Calculations on WNiP8 [#163] with r2SCAN yield a ρ × λ (worst axis) of 63.9 ×10⁻¹⁶ Ω m².
Calculations on YCu2Zn5 [#71] with r2SCAN yield a ρ × λ (worst axis) of 12.5 ×10⁻¹⁶ Ω m².